Simulation summary

Formula; Space group; Case; Method; Substitution energy [eV]
NbGe2; P3212; Bi substituting for Ge, 1 in 18; GGA-PBEsol; 1.84